Crystal  Space group  Case  Theory  Remark  Result
Ca₃LaO₁₂Ti₄  Pm  N replacing O (NO) (site 4 of 8), 1 in 24  hybrid DFT (HSE06)  -  substitution energy 2.84 eV
InN₇Sc₄Y₂  Imm2  neutral In on the Y site (InY) (site 2 of 2), 28-atom cell  DFT-LDA  -  calculated widest gap near the Fermi level 0.608 eV; calculated gap between filled and empty levels 0.608 eV
In2Ga4Te5Se  Cm  sheet, 2 layers  r²SCAN+D3(BJ)  doubtful  electron affinity 3.56 eV
wurtz-stannite Cu₂HgS₄Si  -  -  hybrid DFT (HSE06)  -  calculated widest gap near the Fermi level 1.689 eV; calculated gap between filled and empty levels 1.689 eV
AgAuBaMg₂  I4mm  Y replacing Ba (YBa), 1 in 5  hybrid DFT (HSE06)  -  substitution energy 0.25 eV
SiSn  F4̄3m  -  hybrid DFT (HSE06)  -  calculated widest gap near the Fermi level 1.085 eV; calculated gap between filled and empty levels 1.085 eV
InIr₂Ti  I4/mmm  Hf replacing Ti (HfTi), 20% Hf  DFT (r2SCAN)  -  density of states within about 0.4 eV of the Fermi level 0.273 states/eV per atom
FeZn  P4/mmm  (110) surface plane, 10.7 Å film  HISS  doubtful: the cells may be in different spin or electronic states, so their differences needn't come from the stated change  work function 4.11 eV
AuPd₂  C2/c  (001) surface plane, 6.9 Å film  DFT (PBEsol)  -  density of states within about 0.2 eV of the Fermi level 1.791 states/eV per atom
La6Sn2Te3S  P-1  neutral H interstitial, 36-atom cell, from the pure elements  MACE-MPA-0 (machine-learned potential)  -  defect formation energy -0.27 eV
A15 PtTi₃  -  Si replacing Pt (SiPt), 1 in 8  r²SCAN+D3(BJ)  -  density of states within about 0.4 eV of the Fermi level 1.086 states/eV per atom
Co₃FePd₄Pt  Cm  -  DFT (PBEsol)  -  mean distance from Pt to its 12 nearest neighbours 2.654 Å; mean distance from Co to its 12 nearest neighbours 2.643 Å
HfS₈TiZr₂  -  neutral S monovacancy (VS) (site 1 of 8) in a sheet, 36-atom cell, from the pure elements  DFT (PBEsol)  -  defect formation energy 2.55 eV
AlAu₄Mg₂Sr  R3̄m  -  HSE12s  -  density of states within about 0.4 eV of the Fermi level 0.315 states/eV per atom
AlMn₂Si  I4/mmm  (100) surface plane, 3.7 Å film  SOGGA  doubtful: it includes the strain energy of another functional's geometry  surface energy 2.18 J/m2
BaTl2Mo2O8  R-3m  -  SG4  -  volume 17.7 Å³/atom